compound; theory; segregation energy E_seg from the bulk [eV]
sample 24 of the Si/amorphous Ti0.50Si0.50 junction with Si replaced by Se at site 10 of the film (neighbour shell of 5 Ti and 4 Si); PET-MAD (a learned potential, unrelaxed); -0.835